Sr2Ca2Si3GeN4 (Pm, #6) by r2SCAN meta-GGA => calculated band gap 0.00 eV
HfCdGa2 (P4/mmm, #123) by MACE-MPA-0 (machine-learned potential) => lowest zone-center optical phonon frequency (negative if imaginary) 99.13 1/cm